Simulation summary

Task: estimate the r2SCAN+rVV10 with HSE06 band edges result for CsTeSe3 (P2_1/c, #14).
Answer: p-type doping limit above the VBM -0.65 eV

Q: What does DD-RSH-CAM give for substitutional Li on the Sr site in B1 SrS?
A: The (1+/1−) level relative to the valence band maximum is 0.99 eV and the (1+/1−) level's depth below the conduction band minimum is 3.28 eV.

Task: estimate the r2SCAN with HSE06 band edges result for a Ge-site vacancy in olivine-type Mg2GeSe4 (remark: further charges may be stable).
Answer: number of unpaired electrons in the +2 charge state 0.00, number of unpaired electrons in the +1 charge state 1, number of unpaired electrons in the 0 charge state 0.00, number of unpaired electrons in the -3 charge state 1 and number of unpaired electrons in the -4 charge state 0.00

Task: estimate the r2SCAN+rVV10 with HSE06 band edges result for interstitial O in Te2SeO7 (Pmn21) (in equilibrium with the phases into which the crystal would decompose) (remark: further charges may be stable).
Answer: ΔE_f(q = 0) with the Fermi energy at the VBM 2.24 eV, ΔE_f(q = -1) with the Fermi energy at the VBM 4.04 eV and ΔE_f(q = -2) with the Fermi energy at the VBM 5.49 eV

Task: estimate the r2SCAN with HSE06 band edges result for substitutional La on the Sr site in Be2SrN2 (I4/mcm, #140) (growth conditions giving the lowest defect formation energy).
Answer: ΔE_f(q = +1) with the Fermi energy at the VBM -2.68 eV and ΔE_f(q = 0) with the Fermi energy at the VBM 0.35 eV

Task: estimate the HSE result for a substitutionally disordered alloy of BP0.762As0.238O4 (I-4, #82).
Answer: calculated E_gap with SO coupling 7.77 eV

Q: What does r2SCAN+rVV10 with HSE06 band edges give for substitutional Sr on the Ag site in kesterite SnZnAg2Te4 (growth environment most conducive to this defect, lattice site 2c (0, 0.5, 0.25))?
A: The formation energy for E_F in the middle of the band gap is 1.55 eV.

Q: What does r2SCAN with HSE06 band edges give for Ge on As's site in MgCuAs (P4/nmm) (in the growth that favours it most)?
A: The formation energy for E_F in the middle of the band gap is 0.82 eV.